First-principles data

Crystal & Symmetry & System & Method & Work function [eV] & measured \\
\hline
AgPtTeO$_6$(112) slab & #15 & terminated by 2 O over 2 O and PtTe & r2SCAN & 6.60 & - \\
Zr2InN & P63/mmc & (10-10) surface, ending in Zr2In over Zr2In & r2SCAN & 3.70 & - \\
DyScSb(101) slab & #129 & terminated by Dy over Dy & r²SCAN+rVV10 & 3.29 & - \\
D022 NbAl$_3$(001) slab & - & terminated by NbAl over 2 Al & r2SCAN & 4.55 & - \\
YNiPb & Pnma & (100) surface, ending in Y over NiPb & r2SCAN & 2.69 & - \\
Hf$_6$C$_5$N(010) slab & #12 & terminated by Hf$_2$C$_2$ over Hf$_2$C$_2$ & r2SCAN & 3.45 & - \\
Ag$_4$OF$_2$(001) slab & #12 & terminated by a half layer of O over Ag & r2SCAN & 5.53 & - \\
L10-ordered MnIr(100) slab & - & terminated by Ir over Mn & r2SCAN & 4.49 & - \\
SmPt2Si2 & P4/nmm & (101) surface, ending in half a plane of Sm over PtSi & r2SCAN & 3.09 & - \\
ZrCo3B2 & R-3m & (10-11) surface, ending in Co over 2 B & r2SCAN & 4.49 & - \\
Ba2InIrO6 & C2/m & (001) surface, ending in half a plane of In over O & r2SCAN & 4.20 & - \\
BaGaN & C2/m & (001) surface, ending in Ba over 2 Ga & r2SCAN & 3.04 & - \\
Ni$_2$VSn(10$\bar{1}$) slab & #12 & terminated by 2 Ni over VSn & r2SCAN & 4.50 & - \\
FeTi3S6 & P-31c & (0001) surface, ending in Ti over 3 S & r2SCAN & 2.71 & - \\
Mn$_5$Fe$_3$(110) slab & #65 & terminated by MnFe over Fe & r2SCAN & 3.91 & - \\
SrAu$_2$InAl(001) slab & #129 & terminated by a half layer of Au over 2 In & r2SCAN & 4.49 & - \\
Heusler Co$_2$VGa(100) slab & - & terminated by 2 Co over VGa & r2SCAN & 4.18 & - \\
Fe$_5$B$_2$P(110) slab & #140 & terminated by B over Fe$_4$B$_2$ & r2SCAN & 5.01 & - \\
Pr$_5$Ni$_6$In$_{11}$(110) slab & #65 & terminated by In over Pr and Ni & r2SCAN & 3.50 & - \\
LiCa$_2$C$_3$H(110) slab & #127 & terminated by Li$_2$H$_2$ over Ca & r2SCAN & 2.31 & - \\
Li$_2$AgGe(0001) slab & #166 & terminated by Li over Ag & r2SCAN & 2.67 & - \\
2H-CaGe$_2$(0001) slab & - & terminated by Ca over Ge & r2SCAN & 3.60 & - \\
PdTe2 & Cmce & (110) surface, ending in Te over Pd & r²SCAN+rVV10 & 4.83 & - \\
Mg$_7$In(101) slab & #139 & terminated by In over Mg & r2SCAN & 3.95 & - \\
LaRh$_2$SnGe(001) slab & #129 & terminated by Rh over 2 Sn & r2SCAN & 4.22 & - \\
V3Te & Pm-3n & (111) surface, ending in Te over 3 V & r2SCAN & 3.90 & - \\
HoB$_{12}$(111) slab & #225 & terminated by 3 B over Ho & r2SCAN & 4.74 & HoB12 (phase not stated): work function 4.43 eV (compact sample, effective value at 1900 K, thermionic emission) \\
Ta$_6$MoIr(001) slab & #139 & terminated by 2 Ta over 2 Ta and 2 Ta & r2SCAN & 4.02 & - \\
HfZr$_4$TiSi$_4$(110) slab & #83 & terminated by a half layer of Si over Zr$_2$Si$_2$ & r2SCAN & 4.53 & - \\
SrTiPt$_2$Al(001) slab & #119 & terminated by Sr over Pt & r2SCAN & 2.03 & - \\
Fe5Si & P-3m1 & (0001) surface, ending in half a plane of Fe over Fe and Fe & r2SCAN & 4.03 & - \\
Ta$_5$Al$_3$C(10$\bar{1}$1) slab & #193 & terminated by Ta$_2$C over TaAl & r2SCAN & 4.11 & - \\